Computed values

When a sulfur–oxygen defect pair (S_{Si}–O_{i}) in Si (net spin 1 μB at charge +1 and 0 μB at charge 0, in a metastable form at charge 0) is calculated with HISS (remark: from an extrapolated curve; such barriers missed their lab check, and real ones can be far lower), the classical capture barrier from the configuration-coordinate curves (hole capture at charge 0) is 1.62 eV.
We ran r²SCAN on an oxygen self-interstitial (O_{i}) in ferroelectric orthorhombic HfO2 (net spin 0 μB at charge 0 and 1 μB at charge -1) (remark: a lower electronic state was found; one charge is never the lowest (negative U); such barriers missed their lab check, and real ones can be far lower) and found that its classical capture barrier from the configuration-coordinate curves (hole capture at charge -1) is 0.02 eV.
When a carbon-on-oxygen substitution (C_{O}) in monoclinic ZrO2 (P21/c) (on the O site with 3 Zr neighbours at a mean 2.09 Å, net spin 0 μB at charge +4 and 1 μB at charge +3) is calculated with DD-r2SCAN (remark: it has rearranged away from the named sites; such barriers missed their lab check, and real ones can be far lower), the classical capture barrier from the configuration-coordinate curves (electron capture at charge +4) is 0.98 eV and the Marcus capture barrier (electron capture at charge +4) is 0.64 eV.
We ran r²SCAN on a carbon–vacancy defect pair (C_{O}–Vac_{O}) in monoclinic Ga2O3 (on the O site with 3 Ga neighbours at a mean 1.91 Å and the O site with 4 Ga neighbours at a mean 2.01 Å, net spin 0 μB at charge +2 and 1 μB at charge +1, in a metastable form at charge +2) (remark: one charge is never the lowest (negative U); such barriers missed their lab check, and real ones can be far lower) and found that its classical capture barrier from the configuration-coordinate curves (electron capture at charge +2) is 0.47 eV and its Marcus capture barrier (electron capture at charge +2) is 0.49 eV.
We ran HSE06 on Cr on Hf's site in HfZrO4 (Pc) (net spin 3 μB at charge -1 and 4 μB at charge -2) (remark: such barriers missed their lab check, and real ones can be far lower) and found that its classical capture barrier from the configuration-coordinate curves (electron capture at charge -1) is 0.00 eV and its Marcus capture barrier (electron capture at charge -1) is 0.00 eV.